Ag3Cu2In in P-6m2, (0001) plane strained biaxially by +3%
functional: PW91
density of states within about 0.2 eV of the Fermi level: 0.277 states/eV per atom
mean in-plane stress, positive in tension: 3.845 GPa

BaFeO3 in Pm-3m, shear strain of +1.5% between the [001] and [110] directions
functional: PBE
density of states within about 0.2 eV of the Fermi level: 0.229 states/eV per atom
spin polarisation near the Fermi level: -15.03 %
largest spin moment on one atom: 2.811 μB
energy relative to the unstrained cell: 0.959 meV/atom
shear stress: 1.656 GPa

TaGe in F-43m
functional: PBEsol
density of states within about 0.2 eV of the Fermi level: 0.822 states/eV per atom
mean Fermi velocity: 3.844 10⁵ m/s
elastic constant C11: 99.56 GPa
elastic constant C12: 90.72 GPa
elastic constant C44: -16.93 GPa

Si5C4Ge in Cm, +1% uniaxial strain along [100]
functional: PBE
density of states within about 0.2 eV of the Fermi level: 0.100 states/eV per atom
energy relative to the unstrained cell: 1.319 meV/atom
uniaxial stress, positive in tension: 3.381 GPa

Y2PtZn in P4/mmm
functional: PW91
density of states within about 0.2 eV of the Fermi level: 0.596 states/eV per atom
mean Fermi velocity: 4.568 10⁵ m/s

PtPdSi in P-62m, (0001) plane strained biaxially by -1.5%
functional: LDA
density of states within about 0.2 eV of the Fermi level: 0.181 states/eV per atom
energy relative to the unstrained cell: 4.161 meV/atom
mean in-plane stress, positive in tension: -3.413 GPa

Sn4SiC3 in Pmm2, at a pressure of 0.5 GPa
functional: LDA
density of states within about 0.2 eV of the Fermi level: 0.359 states/eV per atom

Fe3CoB4 in Pm
functional: r²SCAN+rVV10
density of states within about 0.2 eV of the Fermi level: 0.577 states/eV per atom
spin polarisation near the Fermi level: -28.36 %
largest spin moment on one atom: 2.084 μB

ordered Cs0.5Rb0.5 in P4/mmm, (001) plane strained biaxially by -3.6%
functional: AM05
density of states within about 0.2 eV of the Fermi level: 1.002 states/eV per atom
mean Fermi velocity: 4.797 10⁵ m/s

PbSrNb2O6 in P4/mmm, (001) plane strained biaxially by -1.2%
functional: PBE
density of states within about 0.2 eV of the Fermi level: 0.314 states/eV per atom
energy relative to the unstrained cell: 4.420 meV/atom
mean in-plane stress, positive in tension: -4.499 GPa

NbW2Si6 in Fmmm, uniaxial [001] strain of -2%
functional: PBE
density of states within about 0.2 eV of the Fermi level: 0.268 states/eV per atom

Ta2NbSe2Te4 in Cm
functional: r²SCAN+rVV10
density of states within about 0.2 eV of the Fermi level: 0.317 states/eV per atom

Fe2PtPd in Pmmm
functional: PBEsol
density of states within about 0.2 eV of the Fermi level: 0.643 states/eV per atom
mean Fermi velocity: 4.472 10⁵ m/s
spin polarisation near the Fermi level: -45.61 %
largest spin moment on one atom: 2.851 μB

MnCoB2 in Pmn21
functional: LDA
density of states within about 0.2 eV of the Fermi level: 0.572 states/eV per atom
spin polarisation near the Fermi level: -42.03 %
largest spin moment on one atom: 1.467 μB

CoCd2TeO6 in Fm-3m
functional: PBEsol
density of states within about 0.2 eV of the Fermi level: 0.601 states/eV per atom
spin polarisation near the Fermi level: -90.54 %
largest spin moment on one atom: 2.591 μB

Ni4Pt2Si3 in Amm2, uniaxial [010] strain of +1%
functional: revPBE
density of states within about 0.2 eV of the Fermi level: 0.249 states/eV per atom

ordered Sn0.4Ge0.3Si0.3 in Imm2, uniaxial strain ∥ [001]: +1.5%, transverse dimensions constant
functional: PBE
density of states within about 0.2 eV of the Fermi level: 0.088 states/eV per atom
energy relative to the unstrained cell: 1.525 meV/atom
uniaxial stress, positive in tension: 1.257 GPa

B2 NiAl in Pm-3m, +2% uniaxial strain along [111], other dimensions held
functional: PW91
density of states within about 0.2 eV of the Fermi level: 0.428 states/eV per atom
mean Fermi velocity: 6.928 10⁵ m/s
energy relative to the unstrained cell: 4.452 meV/atom
uniaxial stress, positive in tension: 5.721 GPa

Ca2NbSnO6 in P4/mmm
functional: LDA
density of states within about 0.2 eV of the Fermi level: 0.324 states/eV per atom

GaAlNP in Pm, shear strain of +2.25% between the [010] and [100] directions
functional: PBE
density of states within about 0.2 eV of the Fermi level: 0.073 states/eV per atom
energy relative to the unstrained cell: 1.288 meV/atom
shear stress: 1.167 GPa

Fe3Rh2Co3Ga2 in P4mm
functional: LDA
density of states within about 0.2 eV of the Fermi level: 0.654 states/eV per atom
spin polarisation near the Fermi level: -46.15 %
largest spin moment on one atom: 2.866 μB

Ru2Cu in P4/mmm
functional: PBE
density of states within about 0.2 eV of the Fermi level: 1.526 states/eV per atom
mean Fermi velocity: 3.729 10⁵ m/s

Ni3Cu3Sn2 in Pmm2
functional: PBE
density of states within about 0.2 eV of the Fermi level: 0.507 states/eV per atom

Sn2CGe in P-6m2
functional: LDA
density of states within about 0.2 eV of the Fermi level: 0.694 states/eV per atom
elastic constant C11: 78.17 GPa
elastic constant C12: 126.2 GPa
elastic constant C13: 34.12 GPa
elastic constant C33: 51.28 GPa
elastic constant C44: -3.80 GPa

rock-salt LaTe
functional: PBEsol
density of states within about 0.2 eV of the Fermi level: 0.670 states/eV per atom
mean Fermi velocity: 6.663 10⁵ m/s
shear modulus (Hill average): 23.48 GPa
Young's modulus (Hill average): 62.60 GPa
elastic constant C11: 162.1 GPa
elastic constant C12: 12.57 GPa

VSe2, atomically thin sheet
functional: r2SCAN
density of states within about 0.2 eV of the Fermi level: 0.436 states/eV per atom
spin polarisation near the Fermi level: 82.08 %
largest spin moment on one atom: 1.346 μB

PdPb2 in I4/mcm, +1% biaxial strain in the (001) plane, other dimensions held
functional: r2SCAN
density of states within about 0.2 eV of the Fermi level: 0.489 states/eV per atom
energy relative to the unstrained cell: 2.291 meV/atom
mean in-plane stress, positive in tension: 1.565 GPa

Ag6GaSb in Pmm2
functional: LDA
density of states within about 0.2 eV of the Fermi level: 0.283 states/eV per atom

dhcp Al in P63/mmc
functional: PBE+SOC
density of states within about 0.2 eV of the Fermi level: 0.410 states/eV per atom
mean Fermi velocity: 13.06 10⁵ m/s

PdNb2S3Se3, atomically thin sheet
functional: r2SCAN
density of states within about 0.2 eV of the Fermi level: 0.154 states/eV per atom

B1 HfC
functional: PBE
density of states within about 0.2 eV of the Fermi level: 0.136 states/eV per atom

LiRh in P-6m2, (0001) plane strained biaxially by -1%
functional: LDA
density of states within about 0.2 eV of the Fermi level: 0.694 states/eV per atom
mean Fermi velocity: 4.680 10⁵ m/s
energy relative to the unstrained cell: 3.631 meV/atom
mean in-plane stress, positive in tension: -4.849 GPa